Simulation summary

Al3NO3 (R-3m) by DFT-PBE => lattice constant a 5.678 Å, lattice constant c 14.11 Å
GeSiO4 (Pmn21), (100) surface, 4.2 Å film by HSE06@PBE => electron affinity 6.64 eV
tetragonal NiCu2 (I4/mmm, tetragonal) by DFT-PBE => mean Fermi velocity 4.718 10⁵ m/s
trigonal InAlSbAs (P3m1, trigonal), (11-20) surface, 19.7 Å thin film by vdW-DF-C09 (remark: doubtful: it includes the strain energy of another functional's geometry) => surface energy 0.63 J/m2
B11 TiAg, (100) surface, 8.6 Å thin film by PET-OMAD-S (machine-learned potential) => surface energy 1.82 J/m2
orthorhombic Fe3CoNi2Sn6 (Cmmm, orthorhombic) by DFT-PBE => formation energy -0.08 eV/atom
monoclinic InAl5 (C2/m, monoclinic) by DFT-PBEsol => density of states within about 0.4 eV of the Fermi level 0.426 states/eV per atom
rutile GeO2 (P42/mnm), Cl substituting for O, 1 in 16 by DFT-PBEsol => theoretical widest gap near the Fermi level 0.365 eV, theoretical gap between filled and empty levels 0.000 eV [experimental value: undoped GeO2 (rutile, P42/mnm): band gap 4.68 eV]
monoclinic Al3GaP3As (Cm, monoclinic) by DFT-PBEsol => highest zone-centre vibration of the computed cell 433.5 cm⁻¹, energy of mixing from Ga4P3As and Al4P3As in the Cm structure 5.970 meV/atom
Ga2Te3 (R-3m) by PET-OMAD-S (machine-learned potential) => volume 25.7 Å³/atom
orthorhombic Fe5Ni (Cmmm, orthorhombic) by MACE-MPA-0 (machine-learned potential) => formation energy 0.03 eV/atom
orthorhombic W2Mo (Fmmm, orthorhombic), (001) surface, 13.4 Å thin film by PET-OMAD-S (machine-learned potential) => surface energy 3.46 J/m2